Computed values

Cl/Si0.5Ge0.5(100)-(2×1) at a coverage of one Cl on each dimer atom, etch step (*Ge)SiCl3 + H(g) → *Ge• + SiHCl3(g) (H• breaking the last Si-Ge back bond, from the Si side; once the site has reacted with 2 Cl2), at a site with one Si that starts bonded to Cl at 2.07, Cl at 2.07, Cl at 2.08, Cl at 2.69 and Ge at 2.55 Å, whose 2.55 Å bond breaks, 1.22 nm² cell by r2SCAN+rVV10 (remark: includes the strain of a crowded layer; its k-points omit Γ, so the gap may be too wide; one random arrangement of the alloy) → HOMO level of the slab before the etch step (E_vac = 0) -6.47 eV, lowest unoccupied level of the slab relative to the vacuum level before reaction -4.92 eV